Calculated properties

WNbS2Te2 [P-6m2], phosphorus substituting for sulfur, 12.5% P substitution by r²SCAN+rVV10 → lattice constant a 3.349 Å, lattice constant c 13.53 Å, mean distance from the doped site to its 3 nearest neighbours 2.456 Å, change in volume per atom -0.491 %
NiFeB2 [Pmn21], (100) slab, t_film = 4.6 Å by r2SCAN (remark: doubtful) → surface energy 3.2 J/m2
ordered Mo0.5W0.5Co2 [F-43m], neutral molybdenum-on-cobalt antisite, 24-site supercell by PBEsol → mean outward shift of the defect site's first shell of neighbours 0.026 Å, largest shift of a host atom 0.099 Å
GeSiO4 [Cmmm], (010) surface, 9.2 Å film by HSE06@PBE → theoretical smallest direct gap 3.921 eV
VNb2CN2 [Amm2] by MACE-MPA-0 (machine-learned potential) → volume 10 Å³/atom
CuPt2Co [Pmmm], (110) slab, t_film = 6.5 Å by revPBE → magnetic moment 0.7 μB/atom
Ga2AsN [Cm], (010) slab, t_film = 5.3 Å by HSE06@PBE → theoretical band gap 2.0 eV
ordered In0.5Ga1.5NAs [Pm] by PET-OMat-S (machine-learned potential) → longitudinal speed of sound in a polycrystal 4.909 km/s, transverse speed of sound in a polycrystal 2.654 km/s, elastic Debye temperature 335.4 K
ordered Sc0.5Al0.5N [R-3m], (10-10) slab, t_film = 5.3 Å by HSE06 → ionization potential 5.0 eV
Sn3CuAu2 [P-3m1], lead substituting for tin (site 1 of 3), substitution level 1/18 by PBEsol → density of states within about 0.4 eV of the Fermi level 0.330 states/eV per atom
L12-ordered PtFe3, (111) slab, t_film = 8.5 Å by PBEsol → density of states within about 0.2 eV of the Fermi level 1.214 states/eV per atom, largest spin moment on one atom 2.779 μB
SnZrTi2O8 [I-4] by rigid-ion Morse (force field) → volume 11 Å³/atom
FeCo, (110) film, about 8 Å thick, with Al for the outermost Co by PBEsol → work function 4.5 eV
AlCuSSe [Cm], arsenic substituting for selenium, biaxially strained by -2.25% in the ordered crystal's own (11-20) plane, 1 out of 9 by optB88-vdW → theoretical widest gap near the Fermi level 0.602 eV, theoretical gap between filled and empty levels 0.000 eV
zinc-blende GaAs, silicon substituting for arsenic, substitution level 1/16 by PBE → lattice constant a 5.741 Å, mean distance from the doped site to its 4 nearest neighbours 2.410 Å, change in volume per atom -0.337 %
TiZr2Ba3O9 [P-3m1] by MACE-MPA-0+D3(BJ) (machine-learned potential) → elastic Debye temperature 527.7 K